First-principles data

HF-treated Si(110) (starting termination of one H per top Si, uptake of 2.4 HF per nm²), recoil ejection of H from the surface, momentum imparted along the outward normal to H lying 0.70 Å below the uppermost atom and held to the surface by 1 H-Si bond, 1.25 nm² surface cell at 0 K by r²SCAN (remark: Bader's method divides the host's own bonds unreliably) -> mean Bader charge on the bonded Si neighbors before the kick 1.32 e